First-principles data

Calculations on an O atom (bonded to 1 In, 1 Ga and 1 Zn; 2.82 Å from the defect) at an O vacancy (charge 0; the missing O was bonded to 1 In, 1 Ga and 1 Zn; nearest metals In at 1.6 Å, Ga at 1.6 Å, Zn at 2.7 Å, Zn at 3.1 Å and Ga at 3.4 Å) in amorphous form of InGaZnO4 with HSE06 on r2SCAN geometries (remark: such values missed their lab check; a learned potential made the glass) yield a ¹⁷O C_Q of 5.07 MHz.